Computed values

Q: What does DD-PBE0 on HSE06 geometries give for the O interstitial (O_i) in beta-silicon nitride (charge -1, spin 1/2, about Cs symmetry, nucleus: N with 3 Si at 1.73 to 1.74 Å, 2.94 Å from the atom with the most spin, mean of 2 alike) (remark: this charge is never the stable one)?
A: The a_iso(¹⁴N) is -1.09 MHz, the dipolar hyperfine coupling T of ¹⁴N (A∥ = A_iso + 2T) is 0.19 MHz, the e²Qq/h (¹⁴N) is -2.54 MHz and the ∫(ρ↑ − ρ↓) dV over the atom's Voronoi cell is 0.000 electrons.